Calculated properties

r2SCAN predicts that InGaAlAs3 in Cm, No. 8 has an electron effective mass of 0.07 m_0.
GW (G0W0@HSE06) predicts that InAlPAs in Pmm2, No. 25 has a calculated Eg of 1.9 eV.